Calculated properties

compound	space group	case	method	formation energy [eV/atom]
calcium ruthenium boride CaRu2B2	Fddd, no. 70	no spin	DFT (r2SCAN)	-0.41
Fe14ZnGe	Cmmm	-	DFT (r2SCAN)	-0.01